DFT results

formula & system & method & remark & energetically favoured defect charge q throughout the energy gap of single-layer WS₂ [e] \\
\hline
near-interface O vacancy complexed with 2 F atoms at a-HfO₂/monolayer WS₂ & 1.1 Å from interface 1 on the amorphous HfO₂ side & r2SCAN+rVV10 & one site in one model; shallow levels aren't counted & 0.00 \\